DFT results

TlGeAsO6 [P312] by r2SCAN meta-GGA → d$_{NN}$(As–O) 1.83 Å, d$_{NN}$(Ge–O) 1.88 Å, d$_{NN}$(Tl–O) 2.28 Å
trigonal Cs$_3$Be$_2$PaO$_6$ [P$\bar{3}$m1] by r2SCAN meta-GGA → density of states effective mass for electrons 1.3 m₀, effective density of states for electrons at T = 300 K 3.8e+19 per cm³, energy distance from the lowest conduction band to the next 0.37 eV, hole effective mass m$_p$* 3.9 m₀, valence-band density-of-states effective mass 5.5 m₀, hole effective density of states (Nv) at 300 K 3.2e+20 per cm³
monoclinic La$_2$Ir$_2$Ge$_2$C [C2/m] by r2SCAN meta-GGA → La-site V$_{zz}$ 6.88 ×10²¹ V/m², quadrupole asymmetry parameter for lanthanum 0.34, magnitude of e²qQ/h at the La site 34.3 MHz, La NQR frequency ν$_{NQR}$ (highest line) 7.25 MHz, Ge-site V$_{zz}$ 9.93 ×10²¹ V/m², quadrupole asymmetry parameter for germanium 0.58
tetragonal ScTl [P4/mmm] by r2SCAN meta-GGA → Bader partial charge averaged over Sc sites 1.31 e, Bader partial charge averaged over Tl sites -1.31 e